Simulation summary

r2SCAN + spin-orbit coupling run on monoclinic LaTaO4 [P21/c], electrons finished: thermopower at 900 K for a doping level of 1e+18 cm⁻³ = -765 uV/K, thermopower at 900 K for a doping level of 1e+19 cm⁻³ = -567 uV/K, thermopower at 900 K for a doping level of 1e+20 cm⁻³ = -369 uV/K, thermopower at 900 K for a doping level of 1e+21 cm⁻³ = -174 uV/K
r2SCAN + spin-orbit coupling run on YSc3(BO3)4 [P-1], electrons finished: thermopower at 900 K for a doping level of 1e+18 cm⁻³ = -781 uV/K, thermopower at 900 K for a doping level of 1e+19 cm⁻³ = -583 uV/K, thermopower at 900 K for a doping level of 1e+20 cm⁻³ = -386 uV/K, thermopower at 900 K for a doping level of 1e+21 cm⁻³ = -196 uV/K
HSE06 + spin-orbit coupling run on ordered Bi2Se2.5S0.5 [C2/m, monoclinic], free holes finished: thermopower at 900 K for a doping level of 1e+18 cm⁻³ = -105 uV/K, thermopower at 900 K for a doping level of 1e+19 cm⁻³ = -98 uV/K, thermopower at 900 K for a doping level of 1e+20 cm⁻³ = -9 uV/K, thermopower at 900 K for a doping level of 1e+21 cm⁻³ = 138 uV/K
r2SCAN + spin-orbit coupling run on Ga2Te5 [I4/m], electrons (remark: The undoped crystal's own electrons and holes change the coefficient by 10 μV/K or more up to 10¹⁸ per cm³ at 900 K, and the second set's often at heavier doping and lower temperature too. Those values hang on the gap, and on giving electrons and holes the same relaxation time. r2SCAN usually makes a gap too narrow. HSE06 gives these bands a gap of 1.44 eV) finished: thermopower at 900 K for a doping level of 1e+18 cm⁻³ = -618 uV/K, thermopower at 900 K for a doping level of 1e+19 cm⁻³ = -451 uV/K, thermopower at 900 K for a doping level of 1e+20 cm⁻³ = -264 uV/K, thermopower at 900 K for a doping level of 1e+21 cm⁻³ = -120 uV/K
HSE06 + spin-orbit coupling run on Rb2Bi2Se3O9F2 [Cm, monoclinic], electrons in the conduction band finished: thermopower at 900 K for a doping level of 1e+18 cm⁻³ = -686 uV/K, thermopower at 900 K for a doping level of 1e+19 cm⁻³ = -488 uV/K, thermopower at 900 K for a doping level of 1e+20 cm⁻³ = -296 uV/K, thermopower at 900 K for a doping level of 1e+21 cm⁻³ = -125 uV/K
r2SCAN + spin-orbit coupling run on MgBiO3 [P21/c, monoclinic], free holes finished: thermopower at 900 K for a doping level of 1e+18 cm⁻³ = 778 uV/K, thermopower at 900 K for a doping level of 1e+19 cm⁻³ = 583 uV/K, thermopower at 900 K for a doping level of 1e+20 cm⁻³ = 385 uV/K, thermopower at 900 K for a doping level of 1e+21 cm⁻³ = 188 uV/K
r2SCAN + spin-orbit coupling run on BaAsSe2 [C2], holes finished: thermopower at 900 K for a doping level of 1e+18 cm⁻³ = 764 uV/K, thermopower at 900 K for a doping level of 1e+19 cm⁻³ = 570 uV/K, thermopower at 900 K for a doping level of 1e+20 cm⁻³ = 373 uV/K, thermopower at 900 K for a doping level of 1e+21 cm⁻³ = 179 uV/K
HSE06 + spin-orbit coupling run on ZrPbO3 [P21/c, monoclinic], electrons in the conduction band finished: thermopower at 900 K for a doping level of 1e+18 cm⁻³ = -744 uV/K, thermopower at 900 K for a doping level of 1e+19 cm⁻³ = -546 uV/K, thermopower at 900 K for a doping level of 1e+20 cm⁻³ = -348 uV/K, thermopower at 900 K for a doping level of 1e+21 cm⁻³ = -155 uV/K